Simulation summary

elpasolite Rb2NaErF6, cadmium-on-sodium substitution, 1 in 4 by DFT-PBEsol => a-axis lattice constant 8.864 Å, average nearest-neighbor distance at the 6-coordinate dopant site 2.214 Å, volume change per atom 1.382 %
Ga2NP (Cm) by hybrid DFT (HSE06) => a-axis lattice constant 12.95 Å, b lattice parameter 3.528 Å, lattice constant c 6.100 Å, density 4.943 g/cm³, ⟨dNN⟩ 2.075 Å, lattice angle β of the conventional cell 117.2 °
TiAuAl intermetallic (F-43m), lead-on-aluminum substitution, 1 in 8 by DFT (r2SCAN) => a-axis lattice constant 6.115 Å, average nearest-neighbor distance at the 4-coordinate dopant site 2.760 Å, volume change per atom 2.332 %
indium gallium arsenide In6GaAs7 (Cm), phosphorus-on-arsenic substitution (site 3 of 7), 1 in 21 by DFT (r2SCAN) => a-axis lattice constant 7.399 Å, b lattice parameter 4.271 Å, lattice constant c 24.52 Å, average nearest-neighbor distance at the 4-coordinate dopant site 2.568 Å, volume change per atom -0.533 %
Y6PtIn2 (P-62m), Ge substituting for In, 1 in 6 by DFT (r2SCAN) => a-axis lattice constant 8.574 Å, lattice constant c 3.915 Å, average nearest-neighbor distance at the 9-coordinate dopant site 3.171 Å, volume change per atom -1.958 %
Ta2Sn intermetallic (I4/mmm) by DFT (r2SCAN) => a-axis lattice constant 3.545 Å, lattice constant c 9.052 Å
ordered Sn0.2Si0.8C (R3m), phosphorus-on-silicon substitution (site 1 of 4), 25% P by DFT (r2SCAN) => a-axis lattice constant 3.189 Å, lattice constant c 38.59 Å, average nearest-neighbor distance at the 4-coordinate dopant site 1.887 Å, volume change per atom -0.727 %
MnFe2Ni intermetallic (I4/mmm) by DFT-PBEsol (remark: doubtful) => a-axis lattice constant 3.455 Å, lattice constant c 7.151 Å
MgVO3 (Cmcm) by hybrid DFT (HSE06) => a-axis lattice constant 5.257 Å, b lattice parameter 10.08 Å, lattice constant c 5.217 Å
Sc2Al (P63/mmc), Zn substituting for Al, 1 in 12 by DFT (r2SCAN) => a-axis lattice constant 4.883 Å, lattice constant c 6.175 Å, average nearest-neighbor distance at the 11-coordinate dopant site 3.081 Å, volume change per atom -0.232 %
copper zinc oxide CuZnO2 (P3m1), bismuth-on-copper substitution, 11.1% Bi by DFT (r2SCAN) => a-axis lattice constant 3.236 Å, lattice constant c 5.311 Å, average nearest-neighbor distance at the 4-coordinate dopant site 2.230 Å, volume change per atom 3.767 %
Mg2FeCo3 intermetallic (R-3m), nickel-on-cobalt substitution, 1 in 12 by DFT-PBEsol => a-axis lattice constant 4.806 Å, lattice constant c 11.52 Å, average nearest-neighbor distance at the 6-coordinate dopant site 2.419 Å, volume change per atom -0.037 %